Calculated properties

Calculations on Os substituting for Zn in zincite (zinc oxide) (charge +1, spin 3/2, about Cs symmetry, nucleus: Os with 5 O at 1.96 to 2.25 Å, part of the defect and with the most spin) with PBEsol on HSE06 geometries (remark: transition-metal guests' couplings missed their lab check; the ground state is unsure; the orbital term is left out, and may be large; the isotropic part lacks core polarization) yield an axial ¹⁸⁹Os hyperfine coupling b (A∥ = a + 2b) of 29.4 MHz.